Calculated properties

Compound, Case, Functional, Remark, "Surface excess stress per side of the slab, parallel to the 5.25 Å cell axis (negative if compressive) [N/m]", Half the slab's total excess 2D stress perpendicular to the 5.25 Å lattice vector (tensile positive) [N/m], "abs. excess shear stress (per face, along the 5.25 Å cell axis) [N/m]"
free-standing (011) slab of polar orthorhombic (Pca21) Hf0.5Zr0.5O2 with 10 cation layers, "polar c axis, layer-by-layer Hf/Zr ordering, no adsorbates", r2SCAN+rVV10, not checked against measurements; includes the effect of the field from its faces' net charge; it may have no barrier to the lower form; only metastable, -2.24, 2.79, 1.71